Compound  Space group  System  Method  Remark  Result
bare Ir(111) surface  -  surface Ir atom (bonded to 9 Ir, and to Al of the adsorbate; level with the adsorbate-free surface's top heavy atom; one of 2 alike) beside the adsorbed product of the step AlMe2(OiPr) → AlMe(OiPr)* + Me*, coverage 0.98 per nm²  r2SCAN on r2SCAN+rVV10 geometries  the product may have lower forms  Bader charge of Ir (ground state) -0.49 e; Bader charge of Ir (with the core hole, counting its charge) -0.59 e
tetragonal Nb4N3  I4/mmm, No. 139  migration of the Ir interstitial  r2SCAN  -  Bader charge of Ir (at the transition state) -1.50 e; magnetic moment of Ir (at the transition state) 0 μB; relaxation volume (at the transition state) 24.1 Å³; shortest Ir-Nb distance (at the transition state) 2.33 Å; shortest Ir-N distance (at the transition state) 3.00 Å